First-principles data

According to B3LYP-D4/C-PCM, the transition state of the first step in aqueous-phase Ge-Si cleavage of the SiGe model compound Ge(SiH3)(OH)2-SiH3 by H2O (2 further explicit waters, in pure water, direct path with no adduct; at this point: Ge-O forms and Ge-Si breaks) has a Ge–Si distance to the leaving group of 3.397 Å, a modulus of the imaginary frequency ωi of 82 cm-1, a germanium–oxygen separation along the forming bond of 1.906 Å and an angle between the forming bond and the leaving-group bond of 88 degrees.
According to B3LYP-D4/C-PCM, the SiGe model cluster GeH2(SiH3)-SiH3 at the first transition state of its germanium–silicon bond cleavage by HF in aqueous medium (1 further explicit water, etchant at 1 mol/L, direct path with no adduct; at this point: Ge-F forms, Ge-Si breaks and H transfer) has a Ge–Si distance to the leaving group of 3.160 Å, a modulus of the imaginary frequency ωi of 134 cm-1, a germanium–fluorine separation along the forming bond of 1.909 Å and an angle between the forming bond and the leaving-group bond of 78 degrees.
At the B3LYP-D4/C-PCM level, the third saddle point along the H3PO4-promoted aqueous hydrolysis of the Ge-Si bond of GeH(SiH3)(OH)-SiH3 (cluster model for SiGe) (3 further explicit waters, etchant at 1 mol/L, direct path with no adduct; at this point: 2 H transfers) shows a Ge–Si distance to the leaving group of 4.201 Å and a modulus of the imaginary frequency ωi of 341 cm-1.
According to B3LYP-D4/C-PCM, the second intermediate in the aqueous oxidation of the Ge-Si bond of Ge(OH)3-SiH3 (a cluster model of SiGe) by H2O2 with HCl (3 further explicit waters, etchant at 1 mol/L, its parts already together, multistep oxidation; at this point: with the bond broken and nothing in its place) has a Ge–Si distance to the leaving group of 4.582 Å.
According to B3LYP-D4/C-PCM, the intermediate minimum on the reaction profile for Ge–Si scission by OH⁻ in the water-solvated SiGe model cluster Ge(OH)F2-SiH3 (3 further explicit waters, etchant at 1 mol/L, associative path; at this point: adduct) has a Ge–Si distance to the leaving group of 2.389 Å.
According to B3LYP-D4/C-PCM, the first transition state in the aqueous cleavage of the Ge-Si bond of Ge(SiH3)3-SiH3 (a cluster model of SiGe) by OH⁻ with N(CH3)4⁺ (3 further explicit waters, etchant at 1 mol/L, its parts already together, direct path with no adduct; at this point: Ge-O forms and Ge-Si breaks) has a Ge–Si distance to the leaving group of 2.564 Å, a modulus of the imaginary frequency ωi of 71 cm-1, a germanium–oxygen separation along the forming bond of 2.288 Å and an angle between the forming bond and the leaving-group bond of 177 degrees.